hydroxylated α-Al2O3(0001), with 15.3 bridging OH per nm², surface O atom (bonded to 2 Al, and to Mg of the adsorbate; level with the adsorbate-free surface's top heavy atom; one of 2 alike) beside the adsorbed product of the step O-H* + O-Mg(C5H5)* → (O)2Mg* + CpH (earlier: MgCp2 binds at O-H and loses Cp as CpH), coverage 0.73 per nm² by HSE06 ΔSCF on r2SCAN+rVV10 geometries (remark: its lab check passed, but had no case like this; the product may have lower forms) -> O 1s core-level binding energy (CLBE, from the surface's pre-adsorption vacuum level, aligned to one measured peak) 533.31 eV, binding energy offset of the oxygen 1s photoemission peak from the substrate's own peak -0.85 eV
α-cristobalite SiO2(101) with 4.9 single silanols per nm², surface O atom (bonded to H and Si, and to In of the adsorbate; donating an H bond to O; 0.1 Å below the adsorbate-free surface's top heavy atom) beside the adsorbed product of the step O-InCl2* + Sb(SiMe3)3 → O-InCl(Sb(SiMe3)2)* + SiMe3Cl (earlier: InCl3 monomer binds at O-H and loses Cl as HCl), coverage 0.61 per nm² by PBEsol ΔSCF on r2SCAN+rVV10 geometries (remark: its lab check passed, but had no case like this; the product may have lower forms; less sure, as electrons probably drifted into a level that the hole pulls down) -> O 1s core-level binding energy (CLBE, from the surface's pre-adsorption vacuum level, aligned to one measured peak) 539.03 eV, binding energy offset of the oxygen 1s photoemission peak from the substrate's own peak 1.09 eV